Cd4S5Zn, (010) film, ≈10-Å-thick layer, film plane {110} in the underlying cubic frame, outermost S exchanged for O by HSEsol -> ionization potential (IP) 6.07 eV
monoclinic Y2O3 (space group C2/m), (001) surface, 22.5 Å film by r2SCAN+rVV10 -> ionization potential (IP) 2.58 eV
Tl2HSBr (space group P21/m), (100) surface, 12.0 Å film by HSE06 -> ionization potential (IP) 5.41 eV
TlInF3 (space group C2/m), (110) surface, 8.4 Å film by HSEsol -> ionization potential (IP) 6.62 eV
SrCrMn2F8 (space group Cmmm), (100) surface, 7.0 Å film by r2SCAN+rVV10 (remark: not the ground state) -> ionization potential (IP) 3.88 eV
Cd4MgTe5 (space group R3m), (11-20) surface, 6.9 Å thick film by PBEsol -> ionization potential (IP) 5.33 eV
BaCs2S4Sn2 (space group C2/m), (010) surface, 4.1 Å thick film by PBEsol -> ionization potential (IP) 4.04 eV
Ca2O8Ti3 (space group C2/m), (110) surface, 15.7 Å thick film by PBEsol -> ionization potential (IP) 6.11 eV
Zn5SeTe4 (space group I-4m2), (100) surface, 4.2 Å film by HISS -> ionization potential (IP) 6.17 eV
AlGa3InP5 (space group Cm), (010) surface, 3.9 Å thick film by r2SCAN -> ionization potential (IP) 5.90 eV
ReTe2, neutral vacancy on the Te sublattice (site 1 of 4) in a sheet, cell size N_atoms = 36 by r2SCAN (remark: doubtful) -> ionization potential (IP) 4.51 eV
AsGeSe (space group C2/m), sheet, 1-layer-thick film by HSE06+D3 -> ionization potential (IP) 5.21 eV